1. trigonal Lu2MgHfTe6 in P-31m, no. 162: r2SCAN+rVV10 crystal density 7.12 g/cm3, decomposition energy ΔEd (compound minus competing phases) 37 meV per atom, E_coh 4.51 eV per atom